Compound, Symmetry, System, Method, Computed lowest direct band-gap energy E_dir [eV]
Ba4PI4Br, C2/m, -0.8% isotropic strain within the (100) plane, vdW-DF-cx, 1.885
Au3NbTe4, P-43m, -1% biaxial strain in the (110) plane, r2SCAN0, 2.519
AlSiCN, P3m1, "biaxially strained by +3% in the (11-20) plane, cell otherwise fixed", vdW-DF3-opt1, 3.419
Au2Al2Se3Te, C2, -, HSE, 1.916